First-principles data

compound; symmetry; system; functional; theoretical smallest direct gap [eV]
Zn2CaP2; P-3m1; -1.5% (11-20) biaxial strain; HSE06@PBE; 1.850